DFT results

amorphous oxide with a metal composition of In:Ga:Zn = 1:1:2, Zn atom (bonded to 4 O; 3.58 Å from the defect) at interstitial H (charge -1; as H on metal; nearest metals Zn at 1.6 Å, Ga at 1.8 Å, Zn at 2.9 Å, Ga at 3.0 Å and Ga at 3.3 Å)
functional: LAK on r2SCAN geometries
remark: such values missed their lab check; a learned potential made the glass; usually not the lowest form at this charge; includes a lasting rearrangement of the glass
C_Q (e²qQ/h) of ⁶⁷Zn: 22.5 MHz

Ga-Zn-O in the amorphous phase (Ga:Zn at. ratio 1:5), Zn atom (bonded to 4 O at 1.90 to 2.08 Å), undefected host, quenched structure no. 4
functional: r²SCAN
remark: such values missed their lab check; a learned potential made the glass
C_Q (e²qQ/h) of ⁶⁷Zn: 23.7 MHz
EFG asymmetry parameter η: 0.48

In-Zn-O in the amorphous phase (In:Zn at. ratio 1:2), Zn atom (bonded to 4 O at 1.93 to 2.01 Å), undefected host, quenched structure no. 4
functional: r²SCAN
remark: such values missed their lab check; a learned potential made the glass
C_Q (e²qQ/h) of ⁶⁷Zn: -18.0 MHz
EFG asymmetry parameter η: 0.72

amorphous oxide with a metal composition of In:Ga:Zn = 5:1:6, Zn atom (bonded to 4 O; 2.74 Å from the defect) at interstitial H (charge -1; as H on metal; nearest metals In at 1.8 Å, Ga at 2.2 Å, Zn at 2.6 Å, Zn at 2.7 Å and Ga at 2.9 Å)
functional: HSE06 on r2SCAN geometries
remark: such values missed their lab check; a learned potential made the glass; usually not the lowest form at this charge
C_Q (e²qQ/h) of ⁶⁷Zn: -26.0 MHz